[r2SCAN on HSE06 geometries] wurtzite AlN (P63mc), Ge on Al's site next to Ti on Al's site, charge -1, spin 1/2, about Cs symmetry, nucleus: Al with 4 N at 1.86 to 1.90 Å, 3.32 Å from the atom with the most spin, mean of 2 alike: quadrupole coupling constant C_Q(²⁷Al) = -2.56 MHz, Voronoi atomic spin population ρ = 0.006 electrons
[r2SCAN meta-GGA] F diffusion along the (11-24)[1-100] symmetric tilt grain boundary in hcp Ru (remark: this method missed its lab check): E_a along [1-100], with any defect formation energy included = 1.30 eV, E_a along [22-4-3], with any defect formation energy included = 1.31 eV, change in diffusion activation energy from bulk to boundary (direction of lowest activation energy) = -0.64 eV, activation enthalpy of s·δ·D_gb relative to volume diffusion, lowest-energy direction = -2.51 eV
[RPBE] GB diffusion of H in fcc Rh, Σ9 (114)[1-10] symmetric tilt boundary (remark: the same calculation in r2SCAN missed its lab check): ΔE_sub of H relative to the most stable H state there = 1.08 eV, relative energy of interstitial H, referenced to the most stable H state there = 0.00 eV
[r2SCAN meta-GGA] vacant Ge site near the interface between a pseudomorphic Si0.5Ge0.5 layer and its Si(001) substrate, at a depth of 7.7 Å in the Si0.5Ge0.5 from interface 1, with 3 Ge + 1 Si as nearest neighbors (remark: one site in one model; one charge is only metastable; a nearby site is lower; a lower state of another sort isn't counted; the same calculation in HSE06 missed its lab check): energy of the +1/0 transition level relative to the valence-band edge of Si0.5Ge0.5 = -0.41 eV
[r2SCAN meta-GGA] amorphous Ga-Zn oxide (Ga:Zn = 1:5), O atom (bonded to 2 Ga and 1 Zn; 3.36 Å from the defect) at an O vacancy (charge 0; the missing O was bonded to 1 Ga and 3 Zn; nearest metals Zn at 1.6 Å, Ga at 1.6 Å, Zn at 2.4 Å, Zn at 2.4 Å and Ga at 3.2 Å) (remark: not checked against measurements; a learned potential made the glass; with the core hole its sign may differ): initial-state O 1s core-level shift (CLS) from the mean O binding energy in the defect-free film = -0.21 eV, defect-induced initial-state shift in the O 1s binding energy of the same atom = -0.31 eV
[HSE06-D3(BJ)//r2SCAN+rVV10 with a CCSD(T) cluster correction] amorphous SiO2 with an areal fluorine density of 4.1 atoms/nm², etch step (*O)3SiF + HF(g) + HF(g) → (*O)2SiF2 + *OH + HF(g) (HF breaking the Si-O back bond, with a second HF as the proton's relay), at the silicon atom that originally has one 1.56 Å Si-F bond and 1.61, 1.62 and 1.64 Å Si-O bonds, losing the 1.64 Å bond, 1.45 nm² per cell (remark: not checked against measurements; one patch of a glass that a learned potential made; one site of one small amorphous model; the surface is metastable, as it has a lower form): E(slab with both reactants co-adsorbed) − E(slab) − ΣE(isolated molecules) = -0.58 eV, ΣE(isolated products) − ΣE(isolated reactants) = -1.18 eV, final-state energy relative to the separated reactants (products still adsorbed) = -1.49 eV, E_des of the gaseous product = 0.31 eV
[r2SCAN with HSE06 band edges] ordered Hf0.5Zr0.5O2 (No. 2), Se_O, ordered alloy, Wyckoff position 2i with 1 Hf, 2 Zr and 1 O neighbors at an average distance of 2.20 Å (remark: such peaks were too low in GaN): peak photon energy emitted if electron capture by the +2 charge state is radiative = 0.91 eV
[r2SCAN on HSE06 geometries] monoclinic ZrO2 (No. 14), nearest-neighbor Ge_Zr–Al_Zr pair, charge 0, spin 1/2, about C1 symmetry, nucleus: O with 1 Ge at 1.80 Å and 2 Zr at 2.26 to 2.32 Å, 2.45 Å from the atom with the most spin (remark: a lower, rearranged state exists): C_Q(¹⁷O) = -5.88 MHz, Voronoi atomic spin population ρ = 0.137 electrons
[r2SCAN+rVV10] polar orthorhombic (Pca21) ZrO2 with Nd on 6.25% of the cation sites and compensating vacancies on 1.56% of the O sites, (111) film at +2% biaxial strain, one quasi-random Zr30Nd2O63 cell: V per cation = 35.20 Å3, d_polar, anion average, referenced to fluorite sites = 0.245 Å, mean of the two in-plane normal stresses (positive in tension) = 5.7 GPa
[r2SCAN+rVV10] adsorbate-free Mo(110), band of the Pt-C stretch of CH3 bonded to Pt (mixed with the Pt-C stretch of CH3 bonded to two Mo and Pt; one mode per cell) at the reacting site after the step Pt(MeCp)Me3 → Pt(MeCp)Me2* + Me*, lateral cell size 1.1 nm² (remark: such values missed their lab check in r2SCAN+rVV10; other bonds also changed, which the equation doesn't show; the product may have lower forms): harmonic frequency = 483 cm⁻¹, harmonic wavenumber after deuteration (H → D) = 439 cm⁻¹
[r2SCAN on HSE06 geometries] HfO2 (No. 29), nearest-neighbor Si_Hf–Sc_Hf pair, charge -2, spin 1/2, about C1 symmetry, nucleus: O with 1 Si at 1.69 Å, 1 Sc at 2.13 Å and 1 Hf at 2.17 Å, 1.69 Å from the atom with the most spin (remark: the electron may be partly the host's own): Voronoi atomic spin population ρ = 0.050 electrons
[PBEsol with a finer k-mesh on r2SCAN+rVV10 geometries] short-circuited W(110)/Hf0.5Zr0.5O2(001)/W(110) capacitor with a polar Pca2_1 film, 8 cation planes thick, ordered alloy, bcc W strained to fit the film, abrupt single-domain model, polarization counted from cubic fluorite, with Zr in place of all the outermost cations at its top interface, at the bottom electrode (remark: the same calculation in r2SCAN+rVV10 missed its lab check; includes any change in the interface's bonding): change in electron Schottky barrier height on polarization reversal (P away from minus toward the electrode) = -0.44 eV
[r2SCAN on HSE06 geometries] diamond cubic Si, nearest-neighbor Se_Si–Pt_Si pair, charge 0, spin 1, about C3v symmetry, nucleus: Pt with 3 Si at 2.31 to 2.32 Å and 1 Se at 2.50 Å, part of the defect and with the most spin (remark: transition-metal guests' couplings missed their lab check; the ground state is unsure; sensitive to the k-mesh; rough, as it's sensitive to the k-mesh; the orbital term is left out, and may be large; in a test radical the isotropic part was over 25% off the all-electron value): anisotropic ¹⁹⁵Pt hyperfine coupling constant b (A∥ = a + 2b) = -140 MHz
[PBEsol ΔSCF on r2SCAN+rVV10 geometries] adsorbate-free Ni(111), C atom (in C2H5; bonded to 2 H and C, and to 3 Ni of the surface) of the adsorbed product of the step ZnEt2 → ZnEt* + Et*, coverage 1.20 × 10¹⁴ cm⁻² (remark: its lab check passed, but had no case like this; the product may have lower forms): BE(C 1s) relative to the Fermi edge with single-line experimental calibration = 284.16 eV
[PBEsol on r2SCAN geometries] Ru(0001)/a-SiO2/Ru(0001) stack with 1.1 extra O atoms per nm², Si on Ru's site (in the electrode's outer plane; nearest its centre are Si at 0.0 Å, Ru at 2.5 Å and Ru at 2.5 Å) in a stack (remark: atoms' shifts narrowly missed their lab check; one small model of the interface): change in initial-state Si 2p binding energy caused by the defect at one atom 3.8 Å from its centre = -0.44 eV, change in initial-state Ru 3d binding energy caused by the defect at one atom 4.0 Å from its centre = 0.03 eV
[LAK with a full core hole on r2SCAN geometries] amorphous In-Ga-Zn oxide (In:Ga:Zn = 5:1:3), O atom (neighbours Zn at 1.92 Å (which has 4 O), Zn at 1.97 Å (4 O), Zn at 2.00 Å (4 O), In at 2.32 Å (6 O)), defect-free, quenched sample 5, 1 eV broadening, energy scale calibrated to ZnO's measured peak (remark: such values missed their lab check; a learned potential made the glass): O K-edge XANES onset energy at σ = 0.25 Mb = 531.79 eV, center of mass of the O K-edge XAS spectrum between 528 and 548 eV = 538.52 eV, O K-edge XANES peak energy (peak 1 of 3) = 534.6 eV, O K-edge photoabsorption peak location (no. 2 of 3) = 540.4 eV, photon energy at the 3rd of 3 O K-edge absorption maxima = 544.9 eV
[r2SCAN meta-GGA] additional N atom in a-Ta75Si25, model-averaged, top saddle of the lowest-energy percolating diffusion path (remark: a learned potential made the glass): N–host nearest-neighbor distance = 1.90 Å, nearest-neighbour count of N = 4.7
[PBEsol on r2SCAN+rVV10 geometries] substrate-free HfO2 film with a thickness of 6 cation layers, cut parallel to the (100) plane of the polar Pca21 crystal, c-polar, clean 1×2 slab cell, 1 Ce substituting Hf per 51 Å² cell, dopants in the top cation layer (remark: the same calculation in r2SCAN+rVV10 missed its lab check; includes a lasting rearrangement of the host): E_seg of Ce from mid-film, negative = favorable = -0.998 eV per Ce
[LDA on r2SCAN+rVV10 geometries] short-circuited W(110)/HfO2(001)/W(110) capacitor with a polar Pca2_1 film, 8 cation planes thick, bcc W strained to fit the film, abrupt single-domain model, polarization counted from cubic fluorite, with 1 O removed for each outermost cation at its top interface, polarized away from the top interface (remark: the same calculation in HSE06 missed its lab check): electron barrier height for polarization directed away from the interface = 1.37 eV, n-type Schottky barrier with polarisation pointing towards the interface = 1.99 eV, hole barrier height for polarization directed away from the interface = 2.97 eV, Φ_p (P pointing toward the interface) = 2.35 eV
[PW6B95-D3(BJ)//ωB97X-D3(BJ)] intermediate minimum on the potential energy surface for the gas-phase ligand exchange Ir(CH3)3F3 + Al(CH3)3 → Ir(CH3)4F2 + Al(CH3)2F, doublet, whose only reacting bonds are the old Al-C and the new Al-F, off the path (remark: not checked against measurements; strong spin-orbit coupling is left out): H − H(separated reactants) at 298 K = -196.0 kJ/mol
[RPBE on r2SCAN geometries] TiSi (Pnma), Co migration by the vacancy mechanism, on Si's site, paired with a vacancy of Si, axes b < c < a (remark: not checked against measurements): impurity–vacancy binding energy (positive if attractive) = 0.27 eV
[HSE06 hybrid DFT] V_O–H complex near the Al2O3/GaN(0001) interface, a-Al2O3/GaN(000-1) N-face, interface 2, 1.1 Å into the a-Al2O3 (remark: one site in one model; the passivant doesn't stay bonded at the defect; includes a wider rearrangement of the stack; its depth differs with its charge; not checked against measurements): binding energy of H relative to a free H atom (positive if bound), charge state +1 before and after binding = 3.81 eV
[r2SCAN meta-GGA] Al (No. 225), I_i, kick-out geometry (lowest energy), I in the Al site with the ejected Al nearby, 13 Al neighbours of I, host Al moved off lattice positions: partial charge on iodine from Bader analysis = -1.06 e, iodine atomic volume V from Bader partitioning = 27.6 Å3
[PBE0-D3(BJ)//ωB97X-D3(BJ)] gas-phase dissociative electron attachment e⁻ + SbMe2(NEtMe) → SbMe(NEtMe)⁻ + CH3 (remark: not checked against measurements): thermodynamic threshold energy at 0 K = 1.53 eV